DFT results

A periodically ordered alloy containing 1 Te_Si per 16 Si lattice sites in silicon in Fd-3m, #227 (neutral Si₁₅Te supercell, space group R3m, (111)[11-2] shear, all other stress components relaxed) was studied in DFT-r2SCAN (remark: the structure may change to another form before the highest stress; the cell distorts with no load, and only one orientation of that was followed; a metastable form, as the cell has a lower one with no load), where its distance between the Si-Si neighbours that the load stretches most (at 10.5% shear strain) equals 2.395 Å, its distance between the Si-Si neighbours that the load stretches most (at 14% shear strain) equals 2.405 Å, its distance between the Si-Si neighbours that the load stretches most (at 17.5% shear strain) equals 2.415 Å, its distance between the Si-Si neighbours that the load stretches most (at 21% shear strain) equals 2.425 Å, its distance between the Si-Si neighbours that the load stretches most (at 24.5% shear strain) equals 2.434 Å and its distance between the Si-Si neighbours that the load stretches most (at 28% shear strain) equals 2.440 Å.